Cu3PO4 in P-3m1 / rVV10 / formation energy from the elements: -1.2 eV per atom
Sc4S4TeSe in C2/m / r2SCAN+rVV10 (remark: doubtful: it includes the strain energy of another functional's geometry) / formation energy from the elements: -2.1 eV per atom
K4InIBr4 in I4/m / r²SCAN / formation energy from the elements: -1.8 eV per atom
Cs2TeF4Br2 in I4/mmm / HSE / formation energy from the elements: -2.1 eV per atom